Computed values

Calculations on tetragonal ordered La$_{3}$Sn$_{0.5}$Ge$_{0.5}$ (P4/mmm, No. 123) with DFT (r2SCAN) yield an a-axis lattice constant of 4.971 Å and a c of 9.919 Å.

Calculations on a fluorine-on-oxygen substitution in tetragonal Ba2MnWO6 (barium manganese tungsten oxide) (I4/mmm, no. 139) (on 1 of 18 sublattice sites) with DFT-PBEsol (remark: not the ground state) yield an a-axis lattice constant of 5.785 Å, a c of 8.095 Å, an average bond length at the dopant site (2 nearest neighbors) of 2.186 Å and a ΔV$_{atom}$/V$_{atom}$ of 1.244 %.

With DFT (r2SCAN), we obtain for tetragonal Mg-Hf-Zr compound Mg$_{3}$HfZr$_{12}$ (P4/mmm, No. 123) an a-axis lattice constant of 4.500 Å and a c of 17.92 Å.

With r2SCAN+rVV10, we obtain for trigonal titanium manganese telluride TiMnTe$_{4}$ (P$\bar{3}$m1, No. 164) an a-axis lattice constant of 3.830 Å and a c of 12.80 Å.

With r2SCAN+rVV10, we obtain for a Sn-for-vanadium substitution (site 1 of 2) in orthorhombic vanadium niobium molybdenum telluride V$_{2}$NbMoTe$_{8}$ (Pmm2, No. 25) (1 in 4) an a-axis lattice constant of 3.674 Å, a length of lattice vector b of 14.00 Å, a c of 6.351 Å, an average bond length at the dopant site (6 nearest neighbors) of 2.950 Å and a ΔV$_{atom}$/V$_{atom}$ of 4.093 %.

Calculations on Pt substituting for Ir in Cr3Ir (Pm-3n) (1 in 8) with DFT (r2SCAN) yield an a-axis lattice constant of 4.615 Å, an average bond length at the dopant site (12 nearest neighbors) of 2.602 Å and a ΔV$_{atom}$/V$_{atom}$ of 0.230 %.

With DFT (r2SCAN), we obtain for B substituting for Be in BeCN2 (I-42d) (1 in 12) an a-axis lattice constant of 7.676 Å, a c of 5.023 Å, an average bond length at the dopant site (4 nearest neighbors) of 1.577 Å and a ΔV$_{atom}$/V$_{atom}$ of -1.778 %.

Calculations on monoclinic hafnium zirconium nitride Hf$_{3}$Zr$_{2}$N$_{4}$ (C2/m, No. 12) with DFT (r2SCAN) yield an a-axis lattice constant of 10.62 Å, a length of lattice vector b of 3.205 Å, a c of 7.938 Å and a lattice parameter β (conventional cell) of 119.1 °.

With DFT-PBEsol, we obtain for YbNiAl (P31m) (remark: doubtful) an a-axis lattice constant of 6.596 Å and a c of 4.103 Å.

With DFT (r2SCAN), we obtain for orthorhombic Pd-Cu-Bi compound Pd$_{14}$CuBi (Amm2, No. 38) an a-axis lattice constant of 9.108 Å, a length of lattice vector b of 5.617 Å and a c of 9.557 Å.

With DFT (r2SCAN), we obtain for an Al-for-Mg substitution in orthorhombic magnesium zirconium nitride MgZrN$_{2}$ (Pnma, No. 62) (1 in 8) an a-axis lattice constant of 6.391 Å, a length of lattice vector b of 4.482 Å, a c of 7.311 Å, an average bond length at the dopant site (5 nearest neighbors) of 2.053 Å and a ΔV$_{atom}$/V$_{atom}$ of -1.445 %.

Calculations on Hf4NO (P21/c) with DFT (r2SCAN) yield an a-axis lattice constant of 6.386 Å, a length of lattice vector b of 5.096 Å, a c of 6.472 Å, a ρ of 13.49 g/cm^3, an average nearest-neighbor distance of 2.228 Å and a lattice parameter β (conventional cell) of 119.6 °.

Calculations on trigonal Ti-Ir-Co compound Ti$_{3}$IrCo$_{2}$ (P$\bar{3}$m1, No. 164) with DFT-PBEsol yield an a-axis lattice constant of 4.241 Å, a c of 10.38 Å, a ρ of 9.317 g/cm^3, an average nearest-neighbor distance of 2.549 Å and a min. internuclear distance of 2.508 Å.

With DFT (r2SCAN), we obtain for an Al-for-Zn substitution in trigonal magnesium cadmium zinc sulfide Mg$_{3}$Cd$_{2}$ZnS$_{6}$ (P3m1, No. 156) (1 in 4) an a-axis lattice constant of 4.042 Å, a c of 19.71 Å, an average bond length at the dopant site (4 nearest neighbors) of 2.333 Å and a ΔV$_{atom}$/V$_{atom}$ of 0.786 %.

With r2SCAN+D3(BJ), we obtain for trigonal ordered PtSe$_{1.6}$Te$_{0.4}$ (P$\bar{3}$m1, No. 164) an a-axis lattice constant of 3.800 Å and a c of 25.83 Å.

Calculations on a Sn-for-Al substitution in hexagonal Hf-Pd-Al compound Hf$_{2}$PdAl$_{3}$ (P6$_{3}$/mmc, No. 194) (1 in 18) with DFT (r2SCAN) yield an a-axis lattice constant of 5.320 Å, a c of 8.336 Å, an average bond length at the dopant site (12 nearest neighbors) of 2.904 Å and a ΔV$_{atom}$/V$_{atom}$ of 1.046 %.

Calculations on tetragonal Pb$_{5}$MgSe$_{3}$S$_{3}$ (P4/mmm, No. 123) with hybrid DFT (HSE06) yield an a-axis lattice constant of 4.243 Å, a c of 17.95 Å, a ρ of 7.159 g/cm^3, an average nearest-neighbor distance of 2.851 Å and a ⟨d$_{NN}$⟩ for S of 2.729 Å.

With DFT (r2SCAN), we obtain for MgZnSnO4 (Imma) an a-axis lattice constant of 6.046 Å, a length of lattice vector b of 6.230 Å, a c of 8.696 Å, a ρ of 5.524 g/cm^3, an average nearest-neighbor distance of 2.021 Å and a Sn–neighbour distance averaged over the 6 closest atoms of 2.081 Å.

Calculations on a Sn-for-vanadium substitution in cubic vanadium aluminum selenide V$_{4}$AlSe$_{8}$ (F$\bar{4}$3m, No. 216) (1 in 8) with DFT (r2SCAN) (remark: doubtful: the cells may be in different spin or electronic states, so their differences needn't come from the stated change) yield an a-axis lattice constant of 10.45 Å and a ΔV$_{atom}$/V$_{atom}$ of 7.269 %.

Calculations on a gallium-on-cobalt substitution in monoclinic Pb2CoWO6 (lead cobalt tungsten oxide) (C2/m, no. 12) (on 1 of 4 sublattice sites) with DFT (r2SCAN) (remark: not the ground state) yield an a-axis lattice constant of 9.741 Å, a length of lattice vector b of 5.612 Å, a c of 5.664 Å, an average bond length at the dopant site (6 nearest neighbors) of 2.008 Å and a ΔV$_{atom}$/V$_{atom}$ of -0.399 %.

With DFT (r2SCAN), we obtain for a Lu-for-Ca substitution in rhombohedral calcium tin oxide CaSnO$_{3}$ (R$\bar{3}$, No. 148) (25% Lu) an a-axis lattice constant of 5.574 Å, a c of 15.04 Å, an average bond length at the dopant site (6 nearest neighbors) of 2.246 Å and a ΔV$_{atom}$/V$_{atom}$ of 0.867 %.

With DFT (r2SCAN), we obtain for a Sb-for-Te substitution (site 3 of 4) in monoclinic Cd$_{6}$ZnSe$_{3}$Te$_{4}$ (Cm, No. 8) (12.5% Sb) an a-axis lattice constant of 14.81 Å, a length of lattice vector b of 4.404 Å, a c of 13.52 Å, an average bond length at the dopant site (4 nearest neighbors) of 2.728 Å and a ΔV$_{atom}$/V$_{atom}$ of -0.269 %.

Calculations on monoclinic ZrBr$_{2}$I$_{2}$ (C2/c, No. 15) with HSE06+D3 yield an a-axis lattice constant of 13.56 Å, a length of lattice vector b of 8.170 Å, a c of 7.087 Å, a ρ of 4.271 g/cm^3, an average nearest-neighbor distance of 2.635 Å and a lattice parameter β (conventional cell) of 91.09 °.

With DFT (r2SCAN), we obtain for a Bi-for-Sn substitution in rhombohedral sodium cadmium tin bromide Na$_{2}$CdSnBr$_{6}$ (R3, No. 146) (1 in 4) an a-axis lattice constant of 7.320 Å, a c of 20.09 Å, an average bond length at the dopant site (6 nearest neighbors) of 2.934 Å and a ΔV$_{atom}$/V$_{atom}$ of 0.933 %.